First-principles data

Formula & Symmetry & Theory & Average volume per atom [Å³ per atom] \\
\hline
Hf₃SnO₈ & P4̄3m & MACE-MPA-0+D3(BJ) (machine-learned potential) & 11 \\